First-principles data

tungsten disulfide, two-dimensional structure by LDA => VBM depth below vacuum 5.9 eV
TiS2, sheet by r2SCAN => VBM depth below vacuum 5.9 eV